Simulation summary

| formula | symmetry | system | expt. | theory | result |
|---|---|---|---|---|---|
| C14 HfAl2 | - | - | a = 5.23, c = 8.651 Å (Zn2Mg type) | r2SCAN | a-axis lattice constant 5.228 angstrom; length of lattice vector c 8.662 angstrom |
| monoclinic Cu5Al3 | #12 | Fe incorporated on the Cu sublattice (Fe_Cu) (next to 2 Al and 10 Cu), 1-in-15 replacement | - | PBEsol | a-axis lattice constant 11.06 angstrom; b 2.745 angstrom; length of lattice vector c 8.638 angstrom; average nearest-neighbor distance at the 12-coordinate dopant site 2.601 angstrom; relative variation of the volume per atom 0.009 % |